Calculated properties

According to HSE06@PBE, the (11-20) surface of Ga4AlAs5 in Cm (4.0 Å film) has a valence band maximum below the vacuum level of 5.70 eV. At the DFT-LDA level, the (100) surface of Si5C in I-4m2 (5.4 Å film, hydrogen-capped) shows a valence band maximum below the vacuum level of 4.15 eV. According to HSE06@PBE, neutral antisite S on the Pt sublattice in a sheet of PtS2 (supercell size: 36 atoms) has a valence band maximum below the vacuum level of 6.03 eV. According to DFT (PBEsol), the (110) surface of rock-salt CaTe in Fm-3m (11.1 Å film) has a valence band maximum below the vacuum level of 4.20 eV. According to HSE06@PBE, a sheet of SnGeS2 in Pmc21 (1 layer) (remark: doubtful) has a valence band maximum below the vacuum level of 5.40 eV. At the revPBE+D3(BJ) level, a 2D form of GaTe shows a valence band maximum below the vacuum level of 5.21 eV. At the DFT (PBEsol) level, the B4 MgO (11-20) surface (t_film = 9.9 Å) shows a valence band maximum below the vacuum level of 5.70 eV. As measured, MgO (Fm-3m) has an ionisation energy of 9.1 eV (UPS). At the DFT-LDA level, a sheet of WMoS2Te2 in Cm (2 layers) shows a valence band maximum below the vacuum level of 5.23 eV.